First-principles data

rock-salt YBi (Fm-3m) by r2SCAN -> cell volume per atom 31.6 Å³/atom
fcc La by r2SCAN -> lattice constant a 5.281 Å, density ρ 6.264 g/cm³, average nearest-neighbor distance ⟨d_NN⟩ 3.734 Å, minimum interatomic distance 3.734 Å [measured: a = 5.303 Å (β (ccp)), density 6.19 g/cm³ (ccp, 298 K)]
AgAu (R-3m, rhombohedral), (10-10)-oriented surface, 5.1 Å thick film by WC -> average DOS within approximately ±0.2 eV of the Fermi level 0.309 states/eV per atom
AlGa2As2Sb (Cm, monoclinic), (010)-oriented surface, 4.2 Å thick film by PBE -> ionization potential (IP) 5.20 eV
Si, (111)-oriented surface, hydrogen-terminated film, 18.9 Å thick by PBE -> z_max − z_min of the non-H nuclei in the slab 16.51 Å, closest contact distance among atoms other than hydrogen 2.359 Å
PbSb2O6-type CaSb2O6 (P-31m) by r2SCAN -> calculated largest gap near E_F 3.661 eV, calculated highest occupied to lowest unoccupied eigenvalue gap 3.661 eV [measured: band gap 3.6 eV (layered structure)]
MgHgSeTe (R3m, rhombohedral), (11-20)-oriented surface, 6.7 Å thick film by r2SCAN+D4 (remark: doubtful: it includes the strain energy of another functional's geometry) -> surface energy σ 0.38 J/m^2
B2 ThAs by PBEsol -> ν (Hill average) 0.308, longitudinal sound velocity v_l (polycrystalline) 3.930 km/s, speed of sound (shear waves, polycrystal) 2.070 km/s, θ_D from elastic constants 240.9 K
BiSb5Se3Te6 (Cm, monoclinic), neutral missing Te atom (site 5 of 6), 45-atom supercell by LDA -> calculated largest gap near E_F 0.382 eV, calculated highest occupied to lowest unoccupied eigenvalue gap 0.382 eV
Pb3ZrTi2O9 (P4mm), neutral O vacancy (site 6 of 6), 30-atom cell by LDA -> calculated largest gap near E_F 1.207 eV, calculated highest occupied to lowest unoccupied eigenvalue gap 0.062 eV
Ca, (110) film, about 10 Å thick, with Sr for the outermost Ca by PBEsol -> average DOS within approximately ±0.2 eV of the Fermi level 1.440 states/eV per atom
TaNbO5 (Pmn21), (100) surface, 3.9 Å film by PBE -> calculated direct band gap 2.858 eV
ZrPtS2Se2 (Pm) by MS2 -> hole effective mass (harmonic mean over directions) 0.734 m_0
ilmenite TiNiO3, (0001)-oriented surface, 18.1 Å thick film by PBEsol -> work function φ 6.71 eV
Zn2STe (R3m), (11-20) surface, 6.1 Å film by PBE0@PBE -> ionization potential (IP) 6.46 eV
1T-PtSe2, ultrathin sheet, layer number N = 1 by PBE+D3(BJ) -> formation energy per atom -0.21 eV per atom
Ti3HfS4O4 (Cmmm, orthorhombic) by WC -> formation energy per atom -2.30 eV per atom
Sc2SrBa2S6 (I4mm, tetragonal) by PET-MAD-S 1.6 (machine-learned potential) -> formation energy per atom -2.34 eV per atom
Ta3Al3N8 (Pm, monoclinic), neutral missing Al atom (site 3 of 3), 42-atom supercell by r2SCAN0 (remark: doubtful) -> calculated largest gap near E_F 1.752 eV
K2Au3, (100) film, about 7 Å thick, with Ag for the outermost Au by r2SCAN+D4 -> work function φ 2.92 eV
ZnMg2O3 (P-3m1, trigonal), Cu at the Mg position (site 3 of 3), 1 in every 16 substituted by PET-OMat-S (machine-learned potential) -> ΔE_sub 4.77 eV
Te4S5 (P1, triclinic) by PBEsol -> calculated largest gap near E_F 0.692 eV, calculated highest occupied to lowest unoccupied eigenvalue gap 0.692 eV
Mo4Nb2Ti (Cm, monoclinic) by r2SCAN -> average DOS within approximately ±0.4 eV of the Fermi level 0.810 states/eV per atom
YLa3O6 (P3m1, trigonal) by PBEsol -> formation energy per atom -3.48 eV per atom